Computed values

1. wurtzite AlN (space group P63mc), Mo on Al's site, charge 0, spin 1/2, about Cs symmetry, nucleus: Al with 4 N at 1.87 to 1.91 Å, 3.3 Å from the atom with the most spin, mean of 2 alike: HSE06 (remark: the ground state is unsure) net spin on the atom (in its Voronoi cell) 0.003 electrons, net s spin on the atom (in its PAW sphere) 0.001 electrons, net p spin on the atom (in its PAW sphere) 0.002 electrons
2. 4H-SiC (space group P63mc), B on Si's site next to Mg on Si's site, 4H polytype, charge +1, spin 1, on the quasi-cubic site of Si and the quasi-cubic site of Si, about C1 symmetry, nucleus: Mg with 4 C at 2.15 to 2.29 Å, part of the defect, 2.15 Å from the atom with the most spin: DD-PBE0 on HSE06 geometries net spin on the atom (in its Voronoi cell) 0.086 electrons
3. alpha-Al2O3, pair made of a Si dopant on an Al site and a Ge dopant on an Al site, charge +1, spin 1/2, about C1 symmetry, nucleus: Si with 6 O at 1.73 to 1.88 Å, part of the defect, 3.69 Å from the atom with the most spin: DD-PBE0 on HSE06 geometries (remark: this charge is never the stable one) net spin on the atom (in its Voronoi cell) 0.004 electrons
4. ferroelectric orthorhombic HfO2, pair made of H in an interstitial position and an Y dopant on a Hf site, charge +1, spin 1/2, about C1 symmetry, nucleus: Hf with 7 O at 2.05 to 2.22 Å, 2.15 Å from the atom with the most spin: HSE06 (remark: the electron may be partly the host's own) net spin on the atom (in its Voronoi cell) -0.019 electrons, net s spin on the atom (in its PAW sphere) -0.001 electrons, net p spin on the atom (in its PAW sphere) -0.001 electrons, net d spin on the atom (in its PAW sphere) -0.019 electrons
5. ordered Hf0.5Zr0.5O2 (space group Pc), pair made of a W dopant on a Hf site and an Al dopant on a Zr site, polar orthorhombic phase, Hf and Zr in alternate (001) planes, charge -2, spin 3/2, about C1 symmetry, nucleus: Zr with 7 O at 2.02 to 2.41 Å, 3.06 Å from the atom with the most spin: HSE06 net spin on the atom (in its Voronoi cell) 0.071 electrons, net s spin on the atom (in its PAW sphere) 0.004 electrons, net p spin on the atom (in its PAW sphere) 0.001 electrons, net d spin on the atom (in its PAW sphere) 0.044 electrons, net f spin on the atom (in its PAW sphere) 0.001 electrons
6. diamond-cubic Ge, pair made of substitutional N and substitutional In, at the measured lattice, charge -1, spin 1/2, about C3v symmetry, nucleus: Ge with 4 Ge at 2.45 to 2.47 Å, 6.36 Å from the atom with the most spin, mean of 6 alike: r²SCAN on HSE06 geometries (remark: the cell is far too small for this state; sensitive to the k-mesh) net spin on the atom (in its Voronoi cell) 0.013 electrons
7. zinc-blende Si0.5Ge0.5, Pd dopant on a Si site, an ordered alloy, charge +1, spin 1/2, about C3v symmetry, nucleus: Ge with 4 Si at 2.40 Å, 3.86 Å from the atom with the most spin, mean of 3 alike: PBEsol on HSE06 geometries (remark: sensitive to the k-mesh) net spin on the atom (in its Voronoi cell) 0.028 electrons
8. sinoite (Si2N2O), pair made of O on the N site and a B dopant on a Si site, charge -1, spin 1/2, about C1 symmetry, nucleus: Si with 1 O at 1.61 Å and 3 N at 1.73 to 1.74 Å, 2.74 Å from the atom with the most spin: HSE06 (remark: this charge is never the stable one) net spin on the atom (in its Voronoi cell) 0.004 electrons, net s spin on the atom (in its PAW sphere) 0.002 electrons, net p spin on the atom (in its PAW sphere) 0.001 electrons
9. zinc-blende BN, Cu dopant on a B site, charge -1, spin 1/2, about Cs symmetry, nucleus: Cu with 4 N at 1.81 to 1.82 Å, part of the defect and with the most spin: DD-PBE0 on HSE06 geometries net spin on the atom (in its Voronoi cell) 0.599 electrons
10. rutile SnO2, pair made of a Sn vacancy and a Nb dopant on a Sn site, charge -2, spin 1/2, about C1 symmetry, nucleus: Sn with 6 O at 1.94 to 2.10 Å, 4.73 Å from the atom with the most spin: HSE06 net spin on the atom (in its Voronoi cell) 0.000 electrons
11. c-Si, pair made of substitutional Te and substitutional B, charge 0, spin 1/2, about Cs symmetry, nucleus: Si with 4 Si at 2.35 to 2.36 Å, 5.78 Å from the atom with the most spin, mean of 4 alike: HSE06 (remark: the cell is far too small for this state; sensitive to the k-mesh) net spin on the atom (in its Voronoi cell) 0.005 electrons, net s spin on the atom (in its PAW sphere) 0.002 electrons, net p spin on the atom (in its PAW sphere) 0.001 electrons
12. zinc-blende GaP (space group F-43m), Mn dopant on a Ga site, charge 0, spin 2, about C3v symmetry, nucleus: P with 4 Ga at 2.36 Å, 5.98 Å from the atom with the most spin, mean of 3 alike: r²SCAN on HSE06 geometries net spin on the atom (in its Voronoi cell) -0.020 electrons
13. wurtzite GaN (space group P63mc), Fe on Ga's site next to Li on Ga's site, charge 0, spin 5/2, about C1 symmetry, nucleus: Fe with 4 N at 1.85 to 1.95 Å, part of the defect and with the most spin: PBEsol on HSE06 geometries (remark: the ground state is unsure; may be spin-contaminated; not a gapped ground state in this method) net spin on the atom (in its Voronoi cell) 3.215 electrons
14. hexagonal La2O3 (space group P-3m1), pair made of a Sr dopant on a La site and a Si dopant on a La site, charge +1, spin 1/2, about C1 symmetry, nucleus: La with 7 O at 2.34 to 2.77 Å, 2.77 Å from the atom with the most spin: HSE06 (remark: a lower, rearranged state exists) net spin on the atom (in its Voronoi cell) -0.005 electrons, net p spin on the atom (in its PAW sphere) -0.001 electrons, net d spin on the atom (in its PAW sphere) -0.002 electrons
15. monoclinic ZrO2 (space group P21/c), Y on Zr's site next to interstitial H, charge -1, spin 1/2, about C1 symmetry, nucleus: Zr with 7 O at 2.03 to 2.29 Å, 3.32 Å from the atom with the most spin: r²SCAN on HSE06 geometries (remark: this charge is never the stable one) net spin on the atom (in its Voronoi cell) 0.048 electrons
16. diamond (C), substitutional Pt, charge -1, spin 3/2, about Td symmetry, nucleus: C with 3 C at 1.49 Å and 1 Pt at 1.88 Å, 1.88 Å from the atom with the most spin, mean of 4 alike: r²SCAN on HSE06 geometries net spin on the atom (in its Voronoi cell) 0.297 electrons